We ran r2SCAN on Cs2ZrBi2 in Ibam, orthorhombic and found that its mass density is 5.14 g/cm3, its energy above the convex hull of competing phases is -36 meV atom⁻¹ and its cohesive energy of the solid is 2.87 eV/atom.
When FeCo3B4 in Pm, monoclinic is calculated with r2SCAN, the calculated E_g (H-filled) is 0.00 eV.
We ran r2SCAN+U on CuTi2O5 in C2/c, monoclinic and found that its heat of formation is -2.6 eV/atom.
When beta-BiF3 is calculated with an optimally tuned hybrid with spin-orbit coupling, the calculated VBM–CBM gap is 6.4 eV.